| Compound | Symmetry | System | Functional | Remark | Result |
|---|---|---|---|---|---|
| Sr-Au-Zn compound SrAuZn3 | #107 | - | GGA-PBEsol | - | min. optical phonon freq. at Γ (imag. as negative) 64.37 cm-1 |
| indium gallium selenide (InGaSe2) | #156 | 2D sheet, number of layers: 3 | PET-OMat-S+D3(BJ) (machine-learned potential) | - | cleavage energy 0.3 J m⁻² |
| barium iridium oxide (BaIrO3) | #15 | substitutional Ca impurity at the Ba site (Ca_{Ba}) (10-fold site), on 1 of 6 sublattice sites | GGA-PBEsol | - | near-Fermi-level density of states (DOS, window half-width ≈ 0.4 eV) 0.593 states/eV per atom |
| MoP | P3m1 | - | TM | - | near-Fermi-level density of states (DOS, window half-width ≈ 0.4 eV) 0.414 states/eV per atom |
| Hf4S7Se | #8 | 2D sheet, 1-layer-thick film | r2SCAN+D3(BJ) | - | nearest-neighbor distance averaged over all atoms 2.549 angstrom; thickness d from the bottommost to the topmost atom 3.092 angstrom; lattice parameter a 3.655 angstrom; unit-cell edge length b 12.64 angstrom |
| AgVF6 | C2/m | neutral H interstitial, 32-atom cell | GGA-PBEsol | - | net μ_spin per cell 1 μB; largest single-site spin moment (m_max) 0.454 μB |
| magnesium yttrium copper germanide (Mg2YCu2Ge2) | #166 | substitutional Sn impurity at the Ge site (Sn_{Ge}), on 1 of 8 sublattice sites | LDA | doubtful: it includes the strain energy of another functional's geometry | substitution energy E_sub 0.5 eV |
| WMoC | P-3m1 | neutral Mo-on-W antisite, 24-atom cell | HISS | - | near-Fermi-level density of states (DOS, window half-width ≈ 0.4 eV) 0.387 states/eV per atom |
| BaAg2BSe4 | #121 | (100) surface, 10.2 Å thin film | LDA | doubtful: it includes the strain energy of another functional's geometry | surface energy γ 0.6 J m⁻² |
| nickel indium telluride (NiIn2Te4) | #82 | neutral Ni-on-In antisite defect (Ni_{In}) (site 1 of 2), 35-atom cell, chemical potentials of the pure elements | HSE | doubtful: it includes the strain energy of another functional's geometry | formation energy 1.1 eV |
| scandium copper oxide (ScCu2O4) | #88 | - | GGA-PBEsol | - | near-Fermi-level density of states (DOS, window half-width ≈ 0.4 eV) 0.413 states/eV per atom; spin polarization around the Fermi energy 27.75 %; largest single-site spin moment (m_max) 0.227 μB |
| Sc-Ir-In compound Sc3Ir2In3 | #189 | - | HISS | - | near-Fermi-level density of states (DOS, window half-width ≈ 0.2 eV) 0.544 states/eV per atom |
| manganese telluride (MnTe2) | #164 | 2D sheet, number of layers: 3 | HSEsol | doubtful: this k-mesh is coarse for a metal | electron work function 5.2 eV |
| lithium molybdenum sulfide (LiMoS2) | #2 | substitutional Cl impurity at the S site (Cl_{S}) (site 3 of 4), on 1 of 24 sublattice sites | BEEF-vdW | doubtful: it includes the strain energy of another functional's geometry | substitution energy E_sub 0.9 eV |
| Cr-Al compound CrAl4 | #87 | (101) surface, 12.1 Å thin film | HISS | doubtful | electron work function 4.1 eV |
| Nb2W | I4/mmm | - | r2SCAN+SOC | - | atomic volume 17 Å^3/atom |
| Au-Cu-Ga compound Au6Cu3Ga2 | #2 | - | GGA-PBEsol | - | near-Fermi-level density of states (DOS, window half-width ≈ 0.4 eV) 0.292 states/eV per atom |
| CoCu4Al5 | C2/m | - | GGA-PBEsol | - | near-Fermi-level density of states (DOS, window half-width ≈ 0.2 eV) 0.328 states/eV per atom |
| SbAs2Se6 | C2/c | Te substituting for As, 1 in 8 | vdW-DF3-opt1 | - | near-Fermi-level density of states (DOS, window half-width ≈ 0.4 eV) 0.287 states/eV per atom |
| Zn5SSe4 | #82 | - | PET-MAD-S 1.6 (machine-learned potential) | - | isotropic shear modulus μ (Hill approximation) 30.90 GPa; E_VRH 79.71 GPa; elastic stiffness coefficient c11 97.58 GPa; elastic stiffness coefficient c12 41.87 GPa; elastic stiffness coefficient c13 50.29 GPa; elastic stiffness coefficient c33 89.30 GPa |
| Nb-Ni-Al compound NbNi2Al3 | #123 | - | GGA-PBEsol | - | compression modulus 166 GPa |
| YPo | #225 | - | r²SCAN | - | near-Fermi-level density of states (DOS, window half-width ≈ 0.4 eV) 0.624 states/eV per atom |
| Zn2WMoN4 | P-6m2 | (11-20) surface, 4.3 Å film | r2SCAN+SOC | doubtful: it includes the strain energy of another functional's geometry | surface energy γ 2.6 J m⁻² |
| In4Ga4P3As5 | P3m1 | neutral In-on-As antisite (site 3 of 5), 48-atom cell | r2SCAN+D3(BJ)-ATM | doubtful | net μ_spin per cell 0.155 μB; largest single-site spin moment (m_max) 0.015 μB |